DFT results

We ran CCSD(T)//ωB97X-D3(BJ) on the gas-phase dissociation AsHMe → AsMe + H (remark: not checked against measurements) and found that its 0 K bond dissociation energy is 2.86 eV. When the reaction Hf(N(CH3)2)2(NH2)* → Hf(HN(CH3)2)(N(CH3)2)(NH)* on Hf/N-terminated HfN(100) is calculated with harmonic transition-state theory on rev-vdW-DF2 (remark: this method missed its lab check on barriers; the program warned about an electronic state), the log10(k_f/s⁻¹) at 200 °C is 3.6, the log10(k_f/s⁻¹) at 300 °C is 5.5, the log10(k_f/s⁻¹) at 400 °C is 6.9 and the log10 k_r (s⁻¹) for the reverse reaction at 300 °C is 8.4. We ran HSE06+D3(BJ)//r2SCAN+rVV10 on a supported Ir_4 cluster on hydroxylated α-Al₂O₃(0001) at a bridging-OH density of 15.3 nm⁻² (without surface reaction) (remark: the same calculation in r2SCAN+rVV10 missed its lab check; the flat form isn't level) and found that its energy of the heaped or upright form less the flat-lying form is -0.68 eV. When a free-standing (101) film of 8 cation layers cut from polar orthorhombic (Pca21) HfO2 (polar axis c, at -1.5% biaxial strain, with 1 × (OH⁻ added on the positive face and H⁺ added on the negative face) per 35 Å² cell) is calculated with r2SCAN+rVV10 (remark: not checked against measurements), the average Bader charge per cation in cation layer 7 from the P+ surface is 2.65 e and the average Bader charge per cation in cation layer 8 from the P+ surface is 2.59 e. We ran DFT-r2SCAN on interstitial hydrogen in amorphous indium gallium zinc oxide (In:Ga:Zn = 3:2:1) (q = +1, hydroxyl site: O coordinated by Zn (2.05 Å), In (2.16 Å), In (2.63 Å), next O 1.86 Å away from H) (remark: a learned potential made the glass; this method's wavenumbers just missed their lab check) and found that its harmonic O-H stretching frequency is 3516 cm-1, its bond length d(O-H) is 0.975 angstrom and its H Bader charge is 0.58 e. We ran DFT (LDA) on wurtzite AlN with In on 25% of the cation sites, with the dopants confined to every second basal plane (stress-free, Al36In12N48 cell, single domain) (remark: the same calculation in r2SCAN+rVV10 missed its lab check) and found that its piezoelectric coefficient d33 is 5.0 pm/V, its piezoelectric coefficient d31 is -2.5 pm/V, its piezoelectric coefficient d15 is -4.8 pm/V and its piezoelectric strain coefficient d33,f of a laterally clamped film, along c is 3.55 pm/V. When one N atom replacing one O atom in a-InGaZnO₄ at a reduced density of 4.75 g/cm³ (first shell of the O site before the defect is introduced: Ga at 1.86 Å, Zn at 1.96, 2.00 and 2.07 Å) is calculated with DD-PBE0 (remark: a learned potential made the glass; not checked against measurements, and a related check on crystals missed; a single hole may be bound too weakly; one site in one model), the trap depth E_c − E_t (+/0) is 2.09 eV, the trap depth E_c − E_t (0/-) is 1.76 eV, the trap level E_t − E_v (+/0) is 1.69 eV and the trap level E_t − E_v (0/-) is 2.02 eV. We ran scalar-relativistic CCSD(T) on an isolated system of one neutral fluorine atom and one neutral gallium atom (lowest potential curve found, separated-atom asymptote set to zero) (remark: not checked against measurements) and found that its interatomic potential energy U(r) at r = 0.45 Å is 749.7 eV, its interatomic potential energy U(r) at r = 0.5 Å is 545.4 eV, its interatomic potential energy U(r) at r = 0.6 Å is 307.1 eV, its interatomic potential energy U(r) at r = 0.7 Å is 183.3 eV, its interatomic potential energy U(r) at r = 0.8 Å is 112.1 eV and its interatomic potential energy U(r) at r = 0.9 Å is 65.00 eV.